GGA-PBEsol gives Ge substituting for Sb (site 6 of 6) in InAl5Sb6 [Cm] (1 in 18) a calculated largest gap near E_F of 0.769 eV and a calculated energy gap between occupied and unoccupied states of 0.000 eV. LDA predicts that a neutral H interstitial in TiTe2 [P63mc] (24-atom cell) has a D(E) averaged from about 0.4 eV below to about 0.4 eV above E_F of 0.572 states/eV per atom. GGA-PBEsol predicts that Cr substituting for Al in MoSi2-type Au2Al [I4/mmm] (1 in 9) has a substitution energy E_sub of 1.30 eV. HSE06 predicts that a neutral As vacancy (site 3 of 3) in Al4PAs3 [Pmn21] (32-atom cell) (remark: doubtful) has a calculated largest gap near E_F of 0.940 eV, a M_tot per cell of 0.000 μB and a highest spin magnetic moment among all atomic sites of 0.000 μB. r2SCAN+SOC gives the (110) face of TcRb₂Cl₂I₄ [#12] (6.1 Å slab) (remark: doubtful: it includes the strain energy of another functional's geometry) a specific surface energy of 0.07 J m-2. GGA-PBEsol predicts that the (010) face of CoFe₂Mn₃ [#35] (3.9 Å slab) (remark: doubtful) has a magnetic moment per atom of 1.20 μB per atom. HSE06 gives the (100) face of TiSiSb [#129] (9.0 Å slab) a calculated energy band gap of 0.00 eV. r²SCAN gives the (110) surface of TiSnS2Se2 [Imm2] (5.1 Å film) a mean nearest-neighbour distance of 2.400 angstrom, a film thickness (nucleus to nucleus) of 4.227 angstrom and a minimum interatomic distance of 2.315 angstrom. GGA-PBEsol predicts that LaCoNiP2 [I-4m2] has a heat of formation of -1.05 eV atom⁻¹. GGA-PBEsol gives neutral N at an interstitial site in NiCo₂HfSi₅ [#156] (supercell size: 36 atoms, reference: pure elements) an E_f of -1.24 eV. PBEsol+D3 predicts that neutral K on the Rb site in MgKRbH₄ [#107] (supercell size: 63 atoms, reference: pure elements) (remark: doubtful: it includes the strain energy of another functional's geometry) has an E_f of 0.01 eV. MACE-MPA-0 (machine-learned potential) gives Ta₃Zr₂C₅ [#139] a minimum optical phonon frequency ω_min at the Γ point (imaginary modes negative) of 94.95 cm-1. HSE06+D3(BJ) gives a free-standing 2D crystal of MoTaS₃Se [#8] (1 layer thick) a calculated energy band gap of 0.00 eV. LDA predicts that the (10-10) surface of BaMg2FeH8 [P-3m1] (3.9 Å film) has a calculated smallest direct gap of 1.466 eV. PBEsol+DMFT gives the (112̄0) face of Au₂Pd [#166] (5.7 Å slab) a max. long-lived d moment (PM state) of 0.042 μB, a max. d-shell μ_inst of 0.643 μB and a quasiparticle mass enhancement of 1.058. GGA-PBEsol predicts that the (110) face of HgMnK₂Cl₆ [#2] (10.8 Å slab) (remark: not the ground state) has an electron affinity χ of 4.50 eV. r²SCAN predicts that the (110) face of Ti₂CO [#141] (4.5 Å slab) has a D(E) averaged from about 0.2 eV below to about 0.2 eV above E_F of 0.502 states/eV per atom. rVV10 gives a sheet of TaBSe [R-3m] (2 layers) a D(E) averaged from about 0.2 eV below to about 0.2 eV above E_F of 0.222 states/eV per atom. MS-B86bl gives Ge at the P position (site 1 of 3) in ordered Ga₀.₄Al₀.₆P [#119] (1 of 25 replaced) a calculated largest gap near E_F of 1.636 eV and a calculated energy gap between occupied and unoccupied states of 0.000 eV. r²SCAN gives Na at the Ba position in CuBaSi₂P₃ [#11] (1 of 6 replaced) (remark: doubtful) a substitution energy E_sub of 2.72 eV. GGA-PBEsol gives ordered RbPt₂Se₀.₅S₂.₅ [#8] an energy relative to the composition-weighted average of RbPt₂Se₃ and RbPt₂S₃ in their R3̄m forms of 2.061 meV atom⁻¹. r²SCAN predicts that Al₆Cu₂Co₂RhPdHf₆ [#174] has a calculated energy band gap of 0.00 eV. r²SCAN gives Cu at the Sn position in SnPbS₂ [#166] (1 of 8 replaced) a calculated largest gap near E_F of 0.229 eV and a calculated energy gap between occupied and unoccupied states of 0.000 eV. In experiments on undoped SnPbS2 (Pnma), the optical gap is 1.05 eV. GGA-PBEsol predicts that Ti at the vanadium position in NbTa₄VC₆ [#156] (1 of 4 replaced) has a substitution energy E_sub of -1.17 eV.